Simulation summary

SnTa2SeS4 (space group P21/c) by r²SCAN+rVV10 → bulk elastic modulus 44 GPa
LiMg2AgAs2 (space group I-42d) by r²SCAN+rVV10 → bulk elastic modulus 59 GPa
GaZrF7 (space group P2_1/c) by r2SCAN → bulk elastic modulus 91 GPa
V4Mo3Tc (space group I4/mmm) by r2SCAN → bulk elastic modulus 247 GPa
LiBa4NiW2O12 (space group C2/m) by r²SCAN+U → bulk elastic modulus 113 GPa
Sr3Ga2O6 (space group I4/mmm) by r²SCAN+rVV10 → bulk elastic modulus 130 GPa
HfSnO3 (space group R-3) by r2SCAN → bulk elastic modulus 30 GPa
Fe16Co32Si15 (space group Im-3m) by r2SCAN → bulk elastic modulus 231 GPa
Bi2SeS2 (space group P21/m) by r²SCAN+D4 → bulk elastic modulus 26 GPa
Tc9Al8Ge10 (space group I4mm) by r2SCAN → bulk elastic modulus 189 GPa
Sc6Hf(CN2)2N6 (space group C2/m) by r2SCAN → bulk elastic modulus 147 GPa
TiN by PBEsol → bulk elastic modulus 302 GPa; vs measured: bulk modulus 270 GPa (polycrystal, 298 K)
Lu2W3O12 (space group Pbcn) by r2SCAN → bulk elastic modulus 35 GPa
La5Pt2Bi5 (space group P-3m1) by r²SCAN+D4 → bulk elastic modulus 67 GPa
BeZnGe2As4 (space group I-42m) by r²SCAN+rVV10 → bulk elastic modulus 76 GPa
CsOH (space group Cmc2_1) by r2SCAN → bulk elastic modulus 22 GPa
ZrVSi (space group P4/nmm) by PBEsol → bulk elastic modulus 167 GPa
Mg4Rh6PtAs6 (space group Im-3m) by r2SCAN → bulk elastic modulus 145 GPa
Ni3IrPt2 (space group P3m1) by r2SCAN → bulk elastic modulus 239 GPa
La2TeO6 (space group P212121) by PBEsol → bulk elastic modulus 114 GPa
CoIrGe2 (space group Pmn2_1) by r2SCAN → bulk elastic modulus 168 GPa
RbHf3TiN5 (space group R3m) by r2SCAN → bulk elastic modulus 181 GPa
Sr2BeSi (space group R3m) by r2SCAN → bulk elastic modulus 30 GPa
LiCaAs (space group Pnma) by r²SCAN+rVV10 → bulk elastic modulus 47 GPa